Simulation summary

W$_{Sc}$ in scandium monosulphide (P6$_3$/mmc, hexagonal) (1 of 18 replaced) was studied in PBEsol, where its substitution energy equals 3.78 eV. Within PBEsol, neutral Ir$_{V}$ in VIr$_6$Rh (P4/mmm, tetragonal) (32-site supercell, all Δμ = 0 relative to the elemental phases) is found to have a formation energy of 1.99 eV.